the (11-20) CoAg surface (#187) (slab thickness = 4.1 Å) was studied in RPBE, where its electron work function equals 3.92 eV.
Within SevenNet-0 (machine-learned potential), the (010) PtAuSn8 surface (#21) (slab thickness = 5.9 Å) is found to have a surface formation energy of 0.15 J/m2.